zincblende Si0.5Ge0.5, As on the Si site neighboring C on the Si site (As_Si–C_Si), long-range-ordered alloy / hybrid DFT (HSE06) (remark: As_Si–C_Si(+1) can rearrange into a lower defect; C_Si(0) can rearrange into a lower defect) / pair binding energy (As_Si (q = +1) + C_Si (q = 0) → (As_Si–C_Si) (q = +1), isolated defects minus complex): 0.04 eV
ZnSe0.929O0.071 (P6_3mc), random mixed crystal / hybrid DFT (HSE06) / calculated fundamental gap including spin–orbit effects: 1.87 eV / calculated bandgap bowing coefficient b: 7.33 eV